Crystal; Symmetry; Case; Functional; Remark; Result; observed
TlHSnF6; #1; Sb_Sn, 1 in every 4 substituted; WC; -; "computed max. energy gap near EF 2.060 eV; computed energy of the lowest unoccupied state relative to the highest occupied state 0.414 eV"; -
KAlC2O6; R-3; neutral Al vacancy, 40-atom cell; DFT (r2SCAN); -; "computed max. energy gap near EF 5.252 eV; computed energy of the lowest unoccupied state relative to the highest occupied state 0.000 eV"; -
chalcopyrite MgGeP2; -; Nb_Ge, 1 in every 8 substituted; hybrid DFT (HSE06); doubtful; computed max. energy gap near EF 1.092 eV; undoped MgGeP2 (sphalerite, F-43m): band gap 2.0 eV
AlFeGd3S7; #173; V_S^{0} (site 3 of 3), supercell of 24 atoms; DFT (r2SCAN); -; "computed max. energy gap near EF 0.558 eV; computed energy of the lowest unoccupied state relative to the highest occupied state 0.558 eV"; -
Cd8Se7Te; #6; As_Se (site 4 of 5), 1 in every 14 substituted; hybrid DFT (HSE06); doubtful: a missing or small moment may come from starting with too little spin, or none; "computed max. energy gap near EF 0.924 eV; computed energy of the lowest unoccupied state relative to the highest occupied state 0.000 eV"; -
BiSrSe2F; -; free-standing 2D crystal; HISS; doubtful: the cell's symmetry or starting geometry may have kept it from a lower structure; "computed max. energy gap near EF 1.328 eV; computed energy of the lowest unoccupied state relative to the highest occupied state 1.328 eV"; -
spinel ZnGa2O4; Fd-3m; -; hybrid DFT (HSE06); -; "computed max. energy gap near EF 4.408 eV; computed energy of the lowest unoccupied state relative to the highest occupied state 4.408 eV"; -
LiScTi2O6; Pmc21; neutral Li vacancy, 40-atom cell; DFT (r2SCAN); -; "computed max. energy gap near EF 2.629 eV; computed energy of the lowest unoccupied state relative to the highest occupied state 0.645 eV"; -
Zn2Sn2As3Sb; C2; Hg substituting for Zn, 1 in 8; hybrid DFT (HSE06); -; "computed max. energy gap near EF 0.332 eV; computed energy of the lowest unoccupied state relative to the highest occupied state 0.332 eV"; -
Hg2NaKBr6; #148; V_Hg^{0}, supercell of 40 atoms; AM05; -; "computed max. energy gap near EF 2.148 eV; computed energy of the lowest unoccupied state relative to the highest occupied state 0.000 eV"; -
In2ZnGeO6; #12; Ge_In^{0}, supercell of 40 atoms; hybrid DFT (HSE06); -; "computed max. energy gap near EF 2.118 eV; computed energy of the lowest unoccupied state relative to the highest occupied state 0.000 eV"; -
Zn4S2SeTe; #156; V_S^{0} (site 1 of 2), supercell of 32 atoms; DFT (r2SCAN); doubtful; computed max. energy gap near EF 0.280 eV; -
Cd2MgS3; #156; -; revTPSS; -; "computed max. energy gap near EF 1.643 eV; computed energy of the lowest unoccupied state relative to the highest occupied state 1.643 eV"; -
LuScTa2O8; P2; Zr substituting for Ta (site 2 of 2), 1 in 4; hybrid DFT (HSE06); -; "computed max. energy gap near EF 5.274 eV; computed energy of the lowest unoccupied state relative to the highest occupied state 0.264 eV; total spin moment per cell 1 Bohr magnetons; largest local magnetic moment (spin contribution) 0.301 Bohr magnetons"; -
Pb2YSbO6; #12; Y_Sb^{0}, supercell of 40 atoms; DFT (LDA); doubtful: the moment doesn't fit the electron count, so bands are partly filled on this k-mesh; "computed max. energy gap near EF 1.705 eV; computed energy of the lowest unoccupied state relative to the highest occupied state 0.000 eV"; -
alpha-Zn3P2; #137; Ag_Zn (site 3 of 3), 1 in every 24 substituted; DFT (r2SCAN); -; "computed max. energy gap near EF 0.576 eV; computed energy of the lowest unoccupied state relative to the highest occupied state 0.000 eV"; undoped Zn3P2 (P42/nmc): band gap 1.5 eV